Computed values

Within r²SCAN, (Sr, Mo) co-doped monoclinic HfO2 (P21/c) with 3.12% Sr and 3.12% Mo on the cation sites (fully relaxed, single Hf30SrMoO64 SQS) (remark: not checked against measurements) is found to have a shortest edge of the pseudocubic cell of 5.127 Å, a middle edge of the pseudocubic cell of 5.196 Å and a longest edge of the pseudocubic cell of 5.298 Å.
A Si atom (bonded to O and 3 C) of intact adsorbed SiMe3(OMe) on fluorinated m-HfO2(-111) at a coverage of 18.3 F atoms nm⁻² (surface concentration Γ = 0.76 nm⁻²) was studied in PBEsol ΔSCF on r²SCAN+rVV10 geometries (remark: not checked against measurements; the surface is metastable, as it has a lower form; a bond of the surface opens), where its core-level Si 2p3/2 binding-energy shift (relative to Si bonded to O and 3 C in gaseous SiMe3(OMe)) equals 1.71 eV.
Within RPBE, a cluster of 3 magnesium atoms on adsorbate-free CoSi2(111) whose surface is a Si-Co-Si trilayer (lowest-energy geometry found, no chemical reaction with the support) (remark: the same calculation in r2SCAN+rVV10 missed its lab check) is found to have a binding energy per atom against isolated adatoms (positive if bound) of -0.33 eV, an energy to detach one atom as an isolated adatom of -0.61 eV, an energy per atom relative to the bulk metal of -0.66 eV and a binding energy per atom against free atoms (positive if bound) of 1.99 eV.
The ligand transfer F* + BCl3 → Cl* + BFCl2, which hands Cl to a top Sn atom (originally bonded to 6 F; already with 2 Cl in place of as many F) on SnF4(001) (1.65 nm² cell) was studied in r²SCAN+rVV10 (remark: the product has a lower form), where its length of the new Cl-Sn bond in the product equals 2.31 Å.